DFT results

LaCaGe3 (space group Cmcm, orthorhombic) was studied in r2SCAN, where its free-carrier plasma energy without interband screening equals 2.98 eV, its lowest principal unscreened plasma frequency equals 2.18 eV, its lowest bulk plasmon energy equals 13.60 eV, its negative of the ratio of the real to the imaginary part of the permittivity at 633 nm equals 0.20, its solar absorptivity of the opaque material equals 48 % and its visible light transmission (VLT) through a 10 nm film equals 33 %.